Computed values

* HfCo2Ag in P4/mmm: BEEF-vdW min. optical phonon freq. at Γ (imag. as negative) 114.7 cm^-1
* ordered Si0.5Ge0.5 in R-3m, No. 166, +3% equibiaxial strain in (11-20): mBJ calculated lowest direct bandgap 1.016 eV
* Ni3PdO4 in Fmmm, No. 69: SCAN+rVV10 calculated energy gap 0.00 eV
* ordered Al0.5Ga0.5N in R3m, No. 160: HSE06 atomic volume 10.9 Å3/atom
* BeHgGeSe4 in I-4, No. 82: HISS atomic volume 23.9 Å3/atom
* In4N2PAs in Pm, No. 6, +6.75% [010]/[001] shear strain: PET-OMAD-S (machine-learned potential) min. optical phonon freq. at Γ (imag. as negative) 38.08 cm^-1
* CsTlO2 in R-3m, No. 166, -0.75% equibiaxial strain in (0001): r2SCAN+D3(BJ)-ATM atomic volume 18.0 Å3/atom
* SrSb2SnO6 in R3, No. 146, ε_[0001] = +4.5%, uniaxial: PBEsol (remark: without LO-TO splitting) top zone-centre optical mode 663 cm^-1
* Ag2IrNiCu2Al2 in P-4m2: PET-OMat-S (machine-learned potential) (remark: without LO-TO splitting) top zone-centre optical mode 263 cm^-1
* Sc4SnO8 in C2/m: r2SCAN atomic volume 13.6 Å3/atom
* BaSrBiVO6 in R3, No. 146, at the lattice parameters of BaSrBiSbO6: r2SCAN min. optical phonon freq. at Γ (imag. as negative) 96.92 cm^-1
* pyrite-type SiN2, -2.4% equibiaxial strain in (001): r2SCAN volumetric mass density 4.429 g/cm³, average distance from each atom to its closest neighbor 1.588 Å, shortest N nearest-neighbour distance 1.459 Å, first-shell N bond distance (max.) 1.459 Å, out-of-plane strain ε⊥ for the (001) orientation 0.906 %
* ordered TiS1.5Te0.5 in P3m1, No. 156: HSE06 N(E) within ~0.2 eV of EF 0.259 states/eV per atom
* NaLu2NbO6 in R3: PBEsol min. optical phonon freq. at Γ (imag. as negative) 103.7 cm^-1, ⟨ε∞⟩ 4.289, isotropically averaged refractive index n(λ → ∞) 2.071, optical birefringence (extraordinary minus ordinary) -0.059
* Ba3Ca3Bi2SbH3 in R32, No. 155, under an applied pressure of 4 GPa: HSE06 (remark: without LO-TO splitting) top zone-centre optical mode 1001 cm^-1
* ordered Sn0.5Si0.125Ge0.375 in Cm, No. 8, ε_[001] = -0.5%, uniaxial: GFN1-xTB (tight binding) strain energy per atom 0.129 meV/atom, uniaxial tensile stress (negative in compression) -0.289 GPa
* CeSnO4 in P4/mmm, No. 123, -4.5% biaxial strain parallel to (001), zero out-of-plane strain: HSE06 (remark: without LO-TO splitting) top zone-centre optical mode 700 cm^-1
* TiTa2Nb2 in C2/m, No. 12: PBEsol E_f 0.02 eV atom⁻¹
* Sr2InTaO6 in C2/m, No. 12: PBEsol lattice parameter along the a axis 9.901 Å, lattice constant b 5.736 Å, cell parameter along the c axis 5.777 Å, volumetric mass density 7.037 g/cm³, average distance from each atom to its closest neighbor 2.102 Å, conventional unit cell angle β 125.3 deg
* ordered Cs0.25K0.75HO in P1, No. 1: r2SCAN+D3(BJ) (remark: doubtful: it includes the strain energy of another functional's geometry) E_f -1.46 eV atom⁻¹
* LiVO2 in P6_3/mmc, No. 194, at the lattice parameters of LiNbO2: PBEsol (remark: without LO-TO splitting) top zone-centre optical mode 666 cm^-1
* BaMgN4 in C2: HSE06 N(E) within ~0.4 eV of EF 0.373 states/eV per atom
* Pb2SnI6 in C2/m: r2SCAN+rVV10 volumetric mass density 5.682 g/cm³, average distance from each atom to its closest neighbor 3.208 Å, lattice parameter along the a axis 19.28 Å, lattice constant b 4.531 Å, cell parameter along the c axis 8.822 Å, conventional unit cell angle β 100.9 deg
* LaGa3Al2 in P-3m1, No. 164: r2SCAN atomic volume 20.0 Å3/atom